Simulation summary

surface reaction HCHO(ad) → HCO(ad) + H(ad) on ethylbenzene-modified Ru(0001) (1.3 molecules nm⁻²), 1.59 nm² cell, PhEt: ethylbenzene by optB88-vdW//rev-vdW-DF2 (remark: the same calculation in rev-vdW-DF2 missed its lab check on clean surfaces' barriers; the clean surface's cell may differ in width) → ΔE<sub>TS</sub> relative to the clean surface (gas-phase reference for both) -0.12 eV